Computed values

Formula & Space group & Theory & Result \\
\hline
magnesium nickel boride (MgNi2B2) & No. 139 & r2SCAN meta-GGA & volume per atom 9.8 Å³ per atom \\
lithium magnesium nickel oxide (Li3MgNi3O8) & No. 1 & r²SCAN+U & distance between the nearest nickel and oxygen atoms 1.84 Å; distance between the nearest lithium and oxygen atoms 1.95 Å; distance between the nearest magnesium and oxygen atoms 1.98 Å \\
CsH6I3 & No. 2 & r²SCAN+rVV10 & volume per atom 26.7 Å³ per atom \\
potassium thallium osmium oxide (K2Tl3OsO6) & No. 12 & r2SCAN meta-GGA & density of states at the Fermi level with spin-orbit coupling 0.21 per eV per atom \\
Ta2W & P-3m1 & r2SCAN meta-GGA & density of states at the Fermi level with spin-orbit coupling 0.99 per eV per atom; cohesion energy calculated with SO coupling 7.60 eV/atom \\
silver copper fluoride (AgCu3F9) & No. 11 & r2SCAN meta-GGA & ΔH_f -1.66 eV/atom \\
C30H22N6 & P-1 & r²SCAN+rVV10 & ΔH_f 0.09 eV/atom \\
La4SbTe3 & No. 139 & r²SCAN+rVV10 & imaginary part of the interband dielectric function at 3 eV 5.4; imaginary part of the interband dielectric function at 5 eV 9.4 \\
zirconium palladium indium antimonide (Zr2Pd2InSb) & No. 122 & r2SCAN meta-GGA & ΔH_f -0.83 eV/atom \\
Er7Au2Te2 & C2/m & r2SCAN meta-GGA & stiffness coefficient c11 125 GPa; stiffness coefficient c12 44.8 GPa; stiffness coefficient c13 41.1 GPa; stiffness coefficient c22 100 GPa; stiffness coefficient c23 46.0 GPa; stiffness coefficient c33 114 GPa \\
TiNi15Sn4 & P4/mmm & r2SCAN meta-GGA & imaginary part of the interband dielectric function at 3 eV 11; imaginary part of the interband dielectric function at 5 eV 7.7 \\
ZrHSeCl & No. 160 & HSE06 hybrid DFT & calculated smallest direct gap 2.84 eV; calculated energy gap including spin-orbit interaction 2.49 eV; calculated E_g^dir (with SOC) 2.70 eV \\
lanthanum yttrium selenide (La5YSe6) & No. 12 & r²SCAN+rVV10 & dip position in the reflection spectrum 400 nm; reflectance at the dip minimum 7 % \\
tavorite LiV(PO4)F & - & r²SCAN+U & conduction-band effective mass 6.30 m₀ \\
Nb2RhZn & Pmmm & r2SCAN meta-GGA & density of states at the Fermi level 0.57 per eV per atom \\
Ni2IrPd & P4/mmm & r2SCAN meta-GGA & absolute value of the spin moment μ_S at the Ni site (SOC included) 0.74 μB \\